Calculated properties

ScGaAl2N4 (P3m1); PET-OMat-S (machine-learned potential) (remark: without LO-TO splitting); highest zone-center phonon frequency 786 cm-1
MnCoSn$_2$ (No. 225); DFT-PBEsol (remark: not the ground state); volume 15.7 Å³/atom
Co$_3$Cu$_4$Pt (No. 156), biaxially strained by +1.6% in the (0001) plane; DFT-PBEsol; lattice constant a 2.595 Å; lattice constant c 16.36 Å; density 10.90 g/cm³; mean distance to the nearest neighbour 2.485 Å; shortest distance from Co to its first shell of neighbours 2.377 Å; longest distance from Co to its first shell of neighbours 2.595 Å
CoNi2Si (Fm-3m); DFT (LDA); calculated band gap 0.00 eV